{"formula": "ordered AlP0.25As0.75", "sg": "Amm2", "xc": "r2SCAN+D3(BJ)", "theoretical widest DOS gap near the Fermi level EF [eV]": 1.635, "theoretical energy separation between the highest filled and lowest empty states [eV]": 1.635}
{"formula": "Cu2GaAlSe4", "sg": "I-4", "case": "Sb substituting for Se, 1 in 16", "xc": "LDA", "theoretical widest DOS gap near the Fermi level EF [eV]": 0.366, "theoretical energy separation between the highest filled and lowest empty states [eV]": 0.000, "experiment": "undoped CuAl0.5Ga0.5Se2 (alloy): band gap = 2.21 eV (single crystal, 10 K, from A exciton series, wavelength-modulated reflectivity)"}